Simulation summary

formula & system & method & remark & mean electronic dielectric constant \\
\hline
monoclinic (P21/c) ZrO2 with Sb on 12.5% of the cation sites and compensating vacancies on 3.12% of the O sites & stress-free, one quasi-random Zr28Sb4O62 cell & HSE & not checked against measurements & 4.69 \\